DFT results

gas-phase ligand exchange Rh(C2H4)2Cp + Al(CH3)3 → Rh(C2H4)2(CH3) + Al(CH3)2Cp by ωB97M-V//ωB97X-D3(BJ) (remark: not checked against measurements) → transition-state enthalpy at 298 K (relative to the separated reactants, singlet path, step 1 of 2) 77.2 kJ/mol